Computed values

| Formula | System | Functional | Remark | Result |
|---|---|---|---|---|
| a free-standing (011) film of 8 cation layers cut from monoclinic (P21/c) Hf0.5Zr0.5O2 | Hf and Zr in alternate planes, with 3 HF taken up on each face per 38 Å² cell | one-shot HSE06 on r²SCAN+rVV10 orbitals and geometries | not checked against measurements; sensitive to the arrangement of H; the k-mesh can miss a band edge | electron affinity (from the bulk band edge, face with the higher vacuum level) 3.15 eV; electron affinity (from the bulk band edge, face with the lower vacuum level) 3.09 eV |
| freestanding (001)-oriented HfO2 thin film 4 cation layers thick, cut from the ferroelectric orthorhombic Pca2_1 phase | polar axis c, 1×2 cell, with 1 × (O²⁻ added on the positive face and O²⁻ taken off on the negative face) per 52 Å² cell | HSE06 on r²SCAN+rVV10 geometries | not checked against measurements; it may have no barrier to the lower form; only metastable; the k-mesh can miss a band edge | electron affinity (from the bulk band edge, polarization's positive face) 1.84 eV; electron affinity (from the bulk band edge, polarization's negative face) 2.74 eV |